Computed values

When C on N's site next to C on N's site in wurtzite AlN (P63mc) (charge +1, spin 1/2, about Cs symmetry, nucleus: Al with 3 N at 1.89 Å and 2 C at 1.94 to 2.30 Å, 1.94 Å from the atom with the most spin) is calculated with DFT-HSE06 (remark: this charge is never the stable one), the ²⁷Al nuclear quadrupole coupling constant (NQCC) is 3.25 MHz, the asymmetry parameter of the electric-field-gradient (EFG) tensor is 0.65, the Voronoi spin population of the atom is 0.007 electrons, the site-projected net spin of s character (PAW sphere) is -0.001 electrons and the d-orbital spin population in the atom's PAW sphere is 0.001 electrons.